HSE06 gives AlInSSe2 in Cc (remark: doubtful: it includes the strain energy of another functional's geometry) an energy of mixing from Al2SSe2 and In2SSe2 in the Cc structure of 2.098 meV/atom.